r²SCAN+rVV10 predicts that orthorhombic Ca2ZnSb in Amm2, no. 38 has an enthalpy of formation of -0.78 eV/atom.

r²SCAN+rVV10 predicts that triclinic C16H11N5S2 in P-1, no. 2 has an enthalpy of formation of 0.08 eV/atom.

r²SCAN gives orthorhombic La3Zn2Ge2 in Immm, no. 71 an enthalpy of formation of -0.76 eV/atom.

r²SCAN+rVV10 predicts that triclinic C7H7IN2O3 in P-1, no. 2 has an enthalpy of formation of -0.15 eV/atom.

r²SCAN gives EuPd3B in Pm-3m an enthalpy of formation of -0.52 eV/atom.

r²SCAN+U gives NaLi2Fe(CO3)(PO4) in P21 an enthalpy of formation of -2.19 eV/atom.

r²SCAN gives PbNpBO6 in C2 an enthalpy of formation of -2.27 eV/atom.

r²SCAN gives trigonal Ti2Rh3Zn in P-3m1, no. 164 an enthalpy of formation of -0.83 eV/atom.